{"compound": "NiAu5As", "space_group": "P4/mmm", "method": "PBEsol+DMFT", "largest lasting moment of a d shell in the paramagnet [μB]": 0.551, "largest instantaneous moment of a d shell [μB]": 0.995, "mass enhancement of the quasiparticles": 1.881}
{"compound": "VZnCu2S4", "space_group": "I-42m", "system": "constrained to the Cu2ZnSnS4 lattice", "method": "PBEsol+DMFT", "largest lasting moment of a d shell in the paramagnet [μB]": 1.319, "largest instantaneous moment of a d shell [μB]": 2.088, "mass enhancement of the quasiparticles": 2.392}
{"compound": "MnZrMg2N4", "space_group": "P2/m", "method": "PBEsol+DMFT", "largest lasting moment of a d shell in the paramagnet [μB]": 3.040, "largest instantaneous moment of a d shell [μB]": 3.277}
{"compound": "Tl3Co2Mn", "space_group": "P4/mmm", "method": "PBEsol+DMFT", "largest lasting moment of a d shell in the paramagnet [μB]": 3.460, "largest instantaneous moment of a d shell [μB]": 3.607}
{"compound": "Mn2PbF6", "space_group": "P-31m", "method": "PBEsol+DMFT", "largest lasting moment of a d shell in the paramagnet [μB]": 4.917, "largest instantaneous moment of a d shell [μB]": 4.925}
{"compound": "CoCaGe", "space_group": "C2/m", "system": "pressure: 6 GPa", "method": "PBEsol+DMFT", "largest lasting moment of a d shell in the paramagnet [μB]": 0.286, "largest instantaneous moment of a d shell [μB]": 1.351, "mass enhancement of the quasiparticles": 1.498}
{"compound": "Cu3Ag2Co", "space_group": "P3m1", "method": "PBEsol+DMFT", "largest lasting moment of a d shell in the paramagnet [μB]": 1.422, "largest instantaneous moment of a d shell [μB]": 1.790, "mass enhancement of the quasiparticles": 3.880}
{"compound": "NiPt2Mn3Fe2", "space_group": "Pmm2", "system": "+3% (001) biaxial strain, out-of-plane dimension fixed", "method": "PBEsol+DMFT", "largest lasting moment of a d shell in the paramagnet [μB]": 3.495, "largest instantaneous moment of a d shell [μB]": 3.674}
{"compound": "CaFe2Si2", "space_group": "I4/mmm", "system": "-3% uniaxial strain along [001], other dimensions held", "method": "PBEsol+DMFT", "largest lasting moment of a d shell in the paramagnet [μB]": 0.462, "largest instantaneous moment of a d shell [μB]": 1.725, "mass enhancement of the quasiparticles": 1.558}
{"compound": "Ni2Co4Ir", "space_group": "R3m", "method": "PBEsol+DMFT", "largest lasting moment of a d shell in the paramagnet [μB]": 1.000, "largest instantaneous moment of a d shell [μB]": 1.683, "mass enhancement of the quasiparticles": 2.363}
{"compound": "Ni4Pt4MnFe", "space_group": "P4mm", "method": "PBEsol+DMFT", "remark": "not the ground state", "largest lasting moment of a d shell in the paramagnet [μB]": 3.871, "largest instantaneous moment of a d shell [μB]": 3.988}
{"compound": "niobium tetrafluoride (NbF4)", "space_group": "I4/mmm", "system": "(001) biaxial strain, ε = +2%", "method": "PBEsol+DMFT", "largest lasting moment of a d shell in the paramagnet [μB]": 0.957, "largest instantaneous moment of a d shell [μB]": 1.356}
{"compound": "MnNi5Fe2", "space_group": "I4/mmm", "system": "-2% biaxial strain in the (001) plane", "method": "PBEsol+DMFT", "largest lasting moment of a d shell in the paramagnet [μB]": 3.299, "largest instantaneous moment of a d shell [μB]": 3.509}
{"compound": "NiSbO4", "space_group": "I4_1md", "method": "PBEsol+DMFT", "largest lasting moment of a d shell in the paramagnet [μB]": 0.822, "largest instantaneous moment of a d shell [μB]": 1.418, "mass enhancement of the quasiparticles": 3.154}
{"compound": "hcp iron", "space_group": "P6_3/mmc", "method": "PBEsol+DMFT", "largest lasting moment of a d shell in the paramagnet [μB]": 0.325, "largest instantaneous moment of a d shell [μB]": 1.855, "mass enhancement of the quasiparticles": 1.548}
{"compound": "Ag6Au2Mn", "space_group": "P-1", "system": "+1% uniaxial strain parallel to [100]", "method": "PBEsol+DMFT", "largest lasting moment of a d shell in the paramagnet [μB]": 3.838, "largest instantaneous moment of a d shell [μB]": 3.913}
{"compound": "Co6Al", "space_group": "R-3", "method": "PBEsol+DMFT", "largest lasting moment of a d shell in the paramagnet [μB]": 1.070, "largest instantaneous moment of a d shell [μB]": 1.671, "mass enhancement of the quasiparticles": 3.443}
{"compound": "CoTa2", "space_group": "I4/mcm", "method": "PBEsol+DMFT", "largest lasting moment of a d shell in the paramagnet [μB]": 0.080, "largest instantaneous moment of a d shell [μB]": 1.435, "mass enhancement of the quasiparticles": 1.077}
{"compound": "CoPdO2 delafossite", "method": "PBEsol+DMFT", "largest lasting moment of a d shell in the paramagnet [μB]": 0.059, "largest instantaneous moment of a d shell [μB]": 1.030, "mass enhancement of the quasiparticles": 1.226}
{"compound": "AlFeCo7Ta3", "space_group": "P3m1", "method": "PBEsol+DMFT", "largest lasting moment of a d shell in the paramagnet [μB]": 1.073, "largest instantaneous moment of a d shell [μB]": 2.049, "mass enhancement of the quasiparticles": 1.641}
{"compound": "NiV", "space_group": "P4/mmm", "method": "PBEsol+DMFT", "largest lasting moment of a d shell in the paramagnet [μB]": 0.262, "largest instantaneous moment of a d shell [μB]": 1.912, "mass enhancement of the quasiparticles": 1.397}
{"compound": "LiCoBa2N", "space_group": "P4/mmm", "method": "PBEsol+DMFT", "largest lasting moment of a d shell in the paramagnet [μB]": 0.797, "largest instantaneous moment of a d shell [μB]": 1.699, "mass enhancement of the quasiparticles": 1.808}
{"compound": "Mn2B2Si", "space_group": "Cmmm", "method": "PBEsol+DMFT", "largest lasting moment of a d shell in the paramagnet [μB]": 0.367, "largest instantaneous moment of a d shell [μB]": 1.846, "mass enhancement of the quasiparticles": 1.490}
{"compound": "Ni2Rh5Fe", "space_group": "I4/mmm", "method": "PBEsol+DMFT", "largest lasting moment of a d shell in the paramagnet [μB]": 2.455, "largest instantaneous moment of a d shell [μB]": 2.772}